## CuBr, doped with 10^16 cm⁻³ Li, grown at 350 °C with anion share 0.7
VASP (PBEsol with hybrid band edges) results
remark: a lower limit
log10 of the solubility per cm³: 21.50